DFT results

Q: What does DFT (r2SCAN) give for O2 Sn3 Sr7 (space group Cmmm) (remark: the crystal is unstable)?
A: The energy liberated by reaction with solid Al is 0.96 eV per Al atom.

Q: What does DFT (r2SCAN) give for ZrNbAl6 (space group Cmmm)?
A: The energy liberated by reaction with solid Al is 0.00 eV per Al atom and the relative mass increase Δm/m<sub>0</sub> for the first Al uptake step is 0.0 %.

Q: What does DFT (r2SCAN) give for NiZnAl2 (space group P42/mnm) (remark: the crystal is unstable)?
A: The energy liberated by reaction with solid Al is 0.27 eV per Al atom.

Q: What does DFT (r2SCAN) give for Nb5 S4 (space group I4/m) (remark: the crystal is unstable)?
A: The energy liberated by reaction with solid Al is 0.97 eV per Al atom.

Q: What does DFT (r2SCAN) give for FeB-type ZrSi?
A: The energy liberated by reaction with solid Al is 0.05 eV per Al atom and the relative mass increase Δm/m<sub>0</sub> for the first Al uptake step is 33.9 %.

Q: What does r2SCAN+rVV10 give for Br1 H4 La2 (space group R-3m) (remark: the crystal is unstable)?
A: The energy liberated by reaction with solid Al is 0.98 eV per Al atom.

Task: estimate the DFT (r2SCAN) result for C1 N3 Ta4 (space group P-6m2) (remark: the crystal is unstable).
Answer: energy liberated by reaction with solid Al 3.43 eV per Al atom

Q: What does r2SCAN+rVV10 give for Ba5 Br1 Sb3 (space group P6<sub>3</sub>/mcm) (species: Al, start: crystal)?
A: The energy liberated by reaction with solid Al is 0.00 eV per Al atom and the relative mass increase Δm/m<sub>0</sub> for the first Al uptake step is 0.0 %.

Task: estimate the DFT (r2SCAN) result for L21 Ni<sub>2</sub>TaAl (remark: the crystal is unstable).
Answer: energy liberated by reaction with solid Al 1.02 eV per Al atom

Q: What does DFT (r2SCAN) give for Al3 Cu1 Ni1 (space group P-3m1)?
A: The energy liberated by reaction with solid Al is 0.00 eV per Al atom and the relative mass increase Δm/m<sub>0</sub> for the first Al uptake step is 0.0 %.

Task: estimate the DFT (r2SCAN) result for L12 ZrAl3 (space group Pm-3m).
Answer: energy liberated by reaction with solid Al 0.00 eV per Al atom and relative mass increase Δm/m<sub>0</sub> for the first Al uptake step 0.0 %

Task: estimate the DFT (r2SCAN) result for Ti6SnO (space group P63/m) (remark: the crystal is unstable).
Answer: energy liberated by reaction with solid Al 1.40 eV per Al atom